r2SCAN+D3(BJ)-ATM gives the (11-20) surface of ScInN2 (space group P3m1) (5.3 Å film) an electron affinity χ of 3.4 eV.

vdW-DF3-opt1 gives CsIBr2 (space group R-3m) a mean atomic volume of 37 Å³/atom.

r2SCAN predicts that hexagonal TiPd2In (space group P63/mmc, no. 194) has a lattice parameter a of 4.395 Å, a c-axis lattice parameter of 8.264 Å, a theoretical density of 9.020 g/cm³, an average distance from each atom to its closest neighbor of 2.667 Å and a shortest interatomic distance d_min of 2.633 Å.

HSE06 gives the Ga_Pb defect (next to 3 S and 3 Te) in triclinic Pb7S2Te5 (space group P-1, no. 2) (on 1 of 14 sublattice sites) (remark: doubtful: the cells may differ in a second way, such as a distortion that only some of them made, so their differences needn't come from the stated change) a substitution energy E_sub of 1.0 eV.